Simulation summary

Formula & Space group & Case & Functional & Remark & Substitution energy [eV] \\
\hline
Heusler MnCo2Si & Fm-3m, no. 225 & Ga_Si, site fraction 1/8 & PBEsol & - & 0.77 \\
TiRhCo2 & P4/mmm, no. 123 & Au_Rh, site fraction 1/8 & r²SCAN & doubtful: a missing or small moment may come from starting with too little spin, or none & 0.56 \\
CuPS & Pnma, no. 62 & C_P, site fraction 1/8 & PBEsol & - & 2.21 \\
Hg5S2Te3 & I-4m2 & I substituting for S, 1 in 10 & LDA & doubtful: it includes the strain energy of another functional's geometry & 0.03 \\